Simulation summary

Within transition-state theory on r2SCAN+rVV10, the reaction O-H* + MoO2Br2 → O-MoO2Br* + HBr at a full inhibitor layer of (dimethylamino)trimethylsilane (bound by SiMe3(NMe2) + H* → SiC3H9* + C2H7N; 2.8 per nm²), less one molecule per cell, on a-SiO2 (4.1 OH/nm²) (1.45 nm² cell, gas at 10 Pa) (remark: not checked against measurements; one patch of a glass that a learned potential made; the slab has a lower form; with estimated vibrations) is found to have an Arrhenius activation energy of the reaction from the adsorbed state at 400 °C of 0.66 eV, a log10(A / s⁻¹) for the reaction from the adsorbed state at 400 °C of 12.7, a decadic logarithm of the rate coefficient in s⁻¹ for reaction out of the adsorbed state at 400 °C of 7.7, a log10 of the back-reaction rate constant in s⁻¹ at 400 °C of 9.1, an Arrhenius activation energy for product desorption into the gas phase at 400 °C of 0.29 eV and a log10 of the prefactor of desorption of the gaseous product in s⁻¹ at 400 °C of 14.7. The reaction Ge-H* + Hf(NMe2)4 → Ge-Hf(NMe2)3* + HNMe2 (Hf(NMe2)4 = tetrakis(dimethylamido)hafnium) on H-covered Si0.5Ge0.5(100)-(2×1) in which both atoms of every dimer carry one H each (1.22 nm² cell, gas at 10 Pa) was studied in transition-state theory on ωB97M-V//r2SCAN+rVV10 (remark: r2SCAN+rVV10 missed its lab check on sticking probabilities; one random arrangement of the alloy), where its Arrhenius activation energy of the reaction from the adsorbed state at 250 °C equals 0.55 eV, its decadic logarithm of the rate coefficient in s⁻¹ for reaction out of the adsorbed state at 250 °C equals 7.3, its log10 of the back-reaction rate constant in s⁻¹ at 250 °C equals 7.6 and its log10 γ (γ = reaction probability per collision) at 250 °C equals -4.8. The reaction C6H11O* + H2O → C6H12O + OH* at a full inhibitor layer of 3-hexyne (bound by hexyne + H* → C6H11*; 2.5 per nm²) on a-HfO2 (6.7 OH/nm²) (1.19 nm² cell, gas at 10 Pa) was studied in transition-state theory on optB88-vdW//r2SCAN+rVV10 (remark: r2SCAN+rVV10 missed its lab check on layers' densities and losses; one patch of a glass that a learned potential made), where its Arrhenius activation energy of the reaction from the adsorbed state at 250 °C equals 0.78 eV, its decadic logarithm of the rate coefficient in s⁻¹ for reaction out of the adsorbed state at 250 °C equals 5.2, its log10 of the back-reaction rate constant in s⁻¹ at 250 °C equals 12.7, its Arrhenius activation energy for product desorption into the gas phase at 250 °C equals 0.76 eV, its log10 k in s⁻¹ for the product desorption step at 250 °C equals 11.0 and its log10 γ (γ = reaction probability per collision) at 250 °C equals -4.7. Within transition-state theory on r2SCAN+rVV10, the reaction HfCl4 → HfCl3* + Cl* at a full inhibitor layer of C6H6 (bound by C6H6 → C6H5* + ½ H2; 2.7 per nm²) on clean tungsten (110) surface (1.48 nm² cell, gas at 10 Pa) (remark: not checked against measurements; from a constrained structure, not a true saddle; the top may be a constrained point on the way into the layer; with estimated vibrations) is found to have an Arrhenius activation energy of the reaction from the adsorbed state at 250 °C of 0.17 eV, a log10(A / s⁻¹) for the reaction from the adsorbed state at 250 °C of 13.1, a decadic logarithm of the rate coefficient in s⁻¹ for reaction out of the adsorbed state at 250 °C of 11.5, a log10 of the back-reaction rate constant in s⁻¹ at 250 °C of 12.4 and a log10 of the forward rate per site in s⁻¹ at 250 °C, ignoring the reverse reaction of 3.2. Within transition-state theory on rev-vdW-DF2//r2SCAN+rVV10, the reaction [C4H10N]* + HfCl4 → Cl* + [C4H10N]HfCl3 at a full inhibitor layer of butylamine (bound by BuNH2 → C4H10N* + ½ H2; 6.1 per nm²), less one molecule per cell, on bare Cu(111) (1.48 nm² cell, gas at 10 Pa) (remark: not checked against measurements; from a constrained structure, not a true saddle; the top may be a constrained point on the way into the layer; with estimated vibrations) is found to have an Arrhenius activation energy of the reaction from the adsorbed state at 250 °C of 1.00 eV, a decadic logarithm of the rate coefficient in s⁻¹ for reaction out of the adsorbed state at 250 °C of 3.1, a log10 of the back-reaction rate constant in s⁻¹ at 250 °C of -1.4 and a log10 γ (γ = reaction probability per collision) at 250 °C of -10.4. The reaction O-H* + MoO2Cl2 → O-MoO2Cl* + HCl on a-TiO2 (4.1 OH/nm²) (1.46 nm² cell, gas at 10 Pa) was studied in transition-state theory on rev-vdW-DF2//r2SCAN+rVV10 (remark: this method missed its lab check on sticking probabilities; a higher saddle may lie on the way; one patch of a glass that a learned potential made), where its Arrhenius activation energy of the reaction from the adsorbed state at 250 °C equals 0.32 eV, its decadic logarithm of the rate coefficient in s⁻¹ for reaction out of the adsorbed state at 250 °C equals 10.4, its log10 of the back-reaction rate constant in s⁻¹ at 250 °C equals 10.7 and its log10 γ (γ = reaction probability per collision) at 250 °C equals 0.0. Within transition-state theory on r2SCAN+rVV10, the reaction O-H* + HfCl4 → O-HfCl3* + HCl on β-Si3N4(0001) with surface group densities of 6.0 nm⁻² (OH) and 6.0 nm⁻² (NH) (1.50 nm² cell, gas at 10 Pa) (remark: this method missed its lab check on sticking probabilities; a lower path may exist; includes a surface proton's move; the slab has a lower form) is found to have an Arrhenius activation energy of the reaction from the adsorbed state at 250 °C of 1.56 eV, a log10(A / s⁻¹) for the reaction from the adsorbed state at 250 °C of 12.3 and a decadic logarithm of the rate coefficient in s⁻¹ for reaction out of the adsorbed state at 250 °C of -2.7. The reaction O-H* + SiMe2Cl2 → O-SiMe2Cl* + HCl (SiMe2Cl2 = dichlorodimethylsilane) on a-Al2O3 (7.2 OH/nm²) (1.11 nm² cell, gas at 10 Pa) was studied in transition-state theory on rev-vdW-DF2//r2SCAN+rVV10 (remark: this method missed its lab check on sticking probabilities; one patch of a glass that a learned potential made; the slab has a lower form), where its Arrhenius activation energy of the reaction from the adsorbed state at 250 °C equals 0.03 eV, its decadic logarithm of the rate coefficient in s⁻¹ for reaction out of the adsorbed state at 250 °C equals 12.7 and its log10 γ (γ = reaction probability per collision) at 250 °C equals 0.0.